| compound | system | method | remark | result |
|---|---|---|---|---|
| amorphous 1:4:1 indium-gallium-zinc oxide | Ga atom (bonded to 5 O at 1.90 to 1.99 Å), quenched structure 2, no defects | r2SCAN with semicore states | such values missed their lab check; a learned potential made the glass | quadrupole coupling C_Q of ⁷¹Ga 22.6 MHz |
| amorphous InGaZnO4 of low density (5.53 g/cm³) | Ga atom (with a share of the trapped electrons; neighbours O at 1.88, 1.92 and 1.95 Å; nearest metal Zn at 2.44 Å; 4.25 Å from the defect) at an O vacancy holding one H (charge -1; as H on metal; the missing O was bonded to 2 In and 1 Zn; nearest metals In at 2.0 Å, In at 2.1 Å, Zn at 2.7 Å, Zn at 3.5 Å and In at 3.6 Å) | r2SCAN meta-GGA | such values missed their lab check; a learned potential made the glass; it may ionize in a larger cell; metals trap two of the electrons, and in HSE06 such forms are almost never as stable as charge +1 | quadrupole coupling C_Q of ⁷¹Ga -25.4 MHz; field-gradient asymmetry η 0.66 |
| amorphous In-Ga oxide (In:Ga = 1:1) | Ga atom (bonded to 5 O at 1.86 to 2.04 Å), defect-free, quenched sample 4 | LAK on r2SCAN geometries | such values missed their lab check; a learned potential made the glass | quadrupole coupling C_Q of ⁷¹Ga 6.8 MHz |
| amorphous In-Ga-Zn oxide (In:Ga:Zn = 1:3:6) | Ga atom (bonded to 4 O; 3.45 Å from the defect) at interstitial H (charge -1; as H on metal; nearest metals Zn at 1.6 Å, Zn at 1.7 Å, Ga at 2.3 Å, Zn at 2.8 Å and In at 3.1 Å) | LAK on r2SCAN geometries | such values missed their lab check; a learned potential made the glass; usually not the lowest form at this charge | quadrupole coupling C_Q of ⁷¹Ga -19.9 MHz |
| amorphous 1:3:2 indium-gallium-zinc oxide | Ga atom (bonded to 4 O; 3.83 Å from the defect) at interstitial H (charge -1; as H on metal; nearest metals Ga at 1.6 Å, Ga at 2.5 Å, Zn at 2.8 Å, Zn at 2.9 Å and Zn at 3.4 Å) | LAK on r2SCAN geometries | such values missed their lab check; a learned potential made the glass; usually not the lowest form at this charge; includes a lasting rearrangement of the glass | quadrupole coupling C_Q of ⁷¹Ga -12.1 MHz |
| amorphous 3:1:1 indium-gallium-zinc oxide | Ga atom (bonded to 4 O and 1 H; to 4 O without the defect; 1.85 Å from the defect) at interstitial H (charge -1; as H on metal; nearest metals In at 1.8 Å, Ga at 1.9 Å, In at 2.8 Å, In at 3.0 Å and In at 3.2 Å) | LAK on r2SCAN geometries | such values missed their lab check; a learned potential made the glass; usually not the lowest form at this charge | quadrupole coupling C_Q of ⁷¹Ga -11.3 MHz |
| amorphous In-Ga oxide (In:Ga = 1:5) | Ga atom (bonded to 4 O; to 5 O without the defect; 3.53 Å from the defect) at an O vacancy (charge +2; the missing O was bonded to 4 Ga; nearest metals Ga at 2.2 Å, Ga at 2.2 Å, Ga at 2.5 Å, Ga at 2.7 Å and Ga at 3.5 Å) | LAK on r2SCAN geometries | such values missed their lab check; a learned potential made the glass; the sign means little, as η is near 1 | quadrupole coupling C_Q of ⁷¹Ga 14.5 MHz |
| amorphous-phase Ga$_2$O$_3$ | Ga atom (bonded to 5 O at 1.92 to 1.99 Å), quenched structure 3, no defects | r2SCAN meta-GGA | such values missed their lab check; a learned potential made the glass | quadrupole coupling C_Q of ⁷¹Ga 20.9 MHz; field-gradient asymmetry η 0.32 |
| amorphous 4:2:3 indium-gallium-zinc oxide | Ga atom (bonded to 5 O at 1.86 to 2.14 Å), quenched structure 2, no defects | HSE06 on r2SCAN geometries | such values missed their lab check; a learned potential made the glass | quadrupole coupling C_Q of ⁷¹Ga 30.1 MHz |
| non-crystalline Ga-Zn oxide of metal composition Ga:Zn = 1:2 | Ga atom (bonded to 4 O at 1.80 to 1.90 Å) (the higher in coupling of 2 such), quenched structure 1, no defects | LAK on r2SCAN geometries | such values missed their lab check; a learned potential made the glass; the sign means little, as η is near 1 | quadrupole coupling C_Q of ⁷¹Ga 15.9 MHz |
| non-crystalline Ga-Zn oxide of metal composition Ga:Zn = 2:1 | Ga atom (bonded to 4 O; 3.42 Å from the defect) at interstitial H (charge +1; as a hydroxyl; nearest metals Ga at 2.2 Å, Ga at 2.3 Å, Ga at 2.6 Å, Ga at 2.8 Å and Ga at 3.4 Å) | HSE06 on r2SCAN geometries | such values missed their lab check; a learned potential made the glass | quadrupole coupling C_Q of ⁷¹Ga 16.0 MHz |
| amorphous In-Ga-Zn oxide (In:Ga:Zn = 1:1:2) | Ga atom (bonded to 4 O at 1.81 to 1.88 Å), defect-free, quenched sample 3 | LAK on r2SCAN geometries | such values missed their lab check; a learned potential made the glass | quadrupole coupling C_Q of ⁷¹Ga 16.4 MHz |
| non-crystalline In-Ga oxide of metal composition In:Ga = 1:2 | Ga atom (bonded to 4 O; to 5 O without the defect; 2.25 Å from the defect) at an O vacancy holding one H (charge -1; as H on metal; the missing O was bonded to 4 Ga; nearest metals Ga at 1.7 Å, Ga at 2.0 Å, Ga at 2.2 Å, Ga at 2.2 Å and Ga at 3.3 Å) | r2SCAN meta-GGA | such values missed their lab check; a learned potential made the glass; it may ionize in a larger cell; metals trap two of the electrons, and in HSE06 such forms are almost never as stable as charge +1 | quadrupole coupling C_Q of ⁷¹Ga 19.4 MHz; field-gradient asymmetry η 0.56 |
| amorphous 2:2:1 indium-gallium-zinc oxide | Ga atom (bonded to 5 O at 1.88 to 1.98 Å), quenched structure 3, no defects | LAK on r2SCAN geometries | such values missed their lab check; a learned potential made the glass | quadrupole coupling C_Q of ⁷¹Ga -8.1 MHz |
| amorphous 1:2:1 indium-gallium-zinc oxide | Ga atom (bonded to 5 O; 3.72 Å from the defect) at interstitial H (charge -1; as a hydroxyl; nearest metals Ga at 2.4 Å, In at 2.5 Å, Ga at 3.0 Å, In at 3.3 Å and Ga at 3.3 Å) | r2SCAN meta-GGA | such values missed their lab check; a learned potential made the glass; metals trap two of the electrons, and in HSE06 such forms are almost never as stable as charge +1; includes a lasting rearrangement of the glass | quadrupole coupling C_Q of ⁷¹Ga -21.6 MHz; field-gradient asymmetry η 0.62 |
| amorphous 2:1:1 indium-gallium-zinc oxide | Ga atom (bonded to 4 O; 3.39 Å from the defect) at interstitial H (charge +1; as a hydroxyl; nearest metals Zn at 2.4 Å, Ga at 2.5 Å, In at 2.7 Å, Zn at 2.8 Å and Ga at 3.1 Å) | HSE06 on r2SCAN geometries | such values missed their lab check; a learned potential made the glass | quadrupole coupling C_Q of ⁷¹Ga 24.1 MHz |
| amorphous 2:3:1 indium-gallium-zinc oxide | Ga atom (bonded to 4 O at 1.83 to 1.92 Å), quenched structure 1, no defects | r2SCAN with semicore states | such values missed their lab check; a learned potential made the glass | quadrupole coupling C_Q of ⁷¹Ga -26.7 MHz |